Simulation summary

With DFT-r2SCAN, we obtain for Zr$_{3}$FeSb$_{5}$ (zirconium iron antimonide) (space group #189) a formation energy of -0.32 eV atom⁻¹.
With DFT-r2SCAN, we obtain for FeMoO4 (space group C2/m) a theoretical density of 5.63 g/cm³, an E$_{hull}$ (compound itself excluded from the hull) of 29 meV per atom and an E$_{coh}$ per atom of 5.51 eV atom⁻¹. Experimentally, FeMoO4 (β (MnMoO4 type, monoclinic), C2/m) has a density of 4.368 g/cm³ (X-ray density).